Calculated properties

HSE06 hybrid DFT run on Li3Lu(BO3)2 [P-3] finished: ε_∞ = 2.76, frequency of the lowest-lying optic mode at the zone centre = 94 cm-1, wavenumber of the highest vibrational mode at the Brillouin zone center with TO–LO splitting = 1404 cm-1, mean polar phonon frequency = 128 cm-1
r2SCAN meta-GGA run on Ba2NdAlO5 [P2_1] finished: ε_∞ = 3.70, frequency of the lowest-lying optic mode at the zone centre = 48 cm-1, wavenumber of the highest vibrational mode at the Brillouin zone center with TO–LO splitting = 797 cm-1, mean polar phonon frequency = 103 cm-1
HSE06 hybrid DFT run on glaserite-type K1.5Na0.5MoO4 [P-3m1] finished: ε_∞ = 2.51, frequency of the lowest-lying optic mode at the zone centre = -16 cm-1, wavenumber of the highest vibrational mode at the Brillouin zone center with TO–LO splitting = 980 cm-1
r2SCAN meta-GGA run on LiAuS [Cmcm] finished: ε_∞ = 6.04
r2SCAN meta-GGA run on SrAg2Br4 [I422] finished: ε_∞ = 4.01
r2SCAN meta-GGA run on Lu(BF4)F2 [Pnma] finished: ε_∞ = 2.02, frequency of the lowest-lying optic mode at the zone centre = 28 cm-1, wavenumber of the highest vibrational mode at the Brillouin zone center with TO–LO splitting = 1161 cm-1
r2SCAN meta-GGA run on Li3(N3)Cl2 [C2/m] finished: ε_∞ = 2.75, lowest optical phonon frequency = -9 cm-1, wavenumber of the highest vibrational mode at the Brillouin zone center with TO–LO splitting = 2262 cm-1, reciprocal effective permittivity for polarons (1/ε∞ − 1/ε0) = 0.279
r2SCAN meta-GGA run on Li2CaTiO4 [I-42m] finished: ε_∞ = 3.52, frequency of the lowest-lying optic mode at the zone centre = 190 cm-1, wavenumber of the highest vibrational mode at the Brillouin zone center with TO–LO splitting = 836 cm-1